DFT results

DFT-PBEsol gives a Zr2AgAl2(1 0 0) slab (space group P4/mbm) (6.6 Å film) a workfunction of 3.79 eV. DFT-r2SCAN predicts that TiIrAu (space group C2/m) has an a of 9.586 Å, a lattice constant b of 2.954 Å, a c lattice constant of 7.226 Å, a crystallographic density Dx of 15.28 g/cm3, a nearest-neighbor distance averaged over all atoms of 2.633 Å and a conventional unit cell angle β of 111.7 deg.